First-principles data

Co2 Ni1 Si6 in #139, +1% uniaxial strain parallel to [110]
functional: AM05
density of states within about 0.2 eV of the Fermi level: 0.252 states/eV per atom

hexagonal InN
functional: PET-OMat-S+D3(BJ) (machine-learned potential)
bulk modulus: 128 GPa
expt.: bulk modulus 139 GPa (wurtzite, X-ray)

cubic BaSnO3 in Pm-3m
functional: PBE
remark: doubtful
static dielectric constant: 23
expt.: static permittivity 20 (perovskite, ceramic, 293 K, at 1 MHz)

Ti2CrCN2 in P-3m1, -1.5% biaxial strain in the (11-20) plane
functional: PBEsol
volume: 9 Å³/atom

Co1 Fe2 Ni2 Pt3 in #25
functional: EAM (force field)
shear modulus (Hill average): 53.48 GPa
Young's modulus (Hill average): 147.2 GPa

Ag3 Co3 Fe2 in #99
functional: EAM (force field)
volume: 14 Å³/atom

ordered SrTi₀.₅Hf₀.₅O₃ in #87
functional: PBEsol
formation energy: -3.4 eV/atom

ordered Na₀.₅Li₀.₅O in #194
functional: PET-OMAD-S (machine-learned potential)
volume: 10 Å³/atom

GeSiC2 in P3m1, P3m1 order with 12% unlike pairs
functional: LDA
remark: doubtful: it includes the strain energy of another functional's geometry
formation energy: 0.1 eV/atom

Ag3 Cu1 Ni2 Sn2 in #6, +2% equibiaxial strain in (001)
functional: PBEsol
volume: 16 Å³/atom

Cu1 Li2 Sb1 in #216
functional: revPBE
lowest optical phonon at the zone centre (negative if imaginary): 114.0 cm⁻¹

B1 LiH, [110] axis strained by +3%, remaining dimensions unchanged
functional: LDA
lowest optical phonon at the zone centre (negative if imaginary): 603.2 cm⁻¹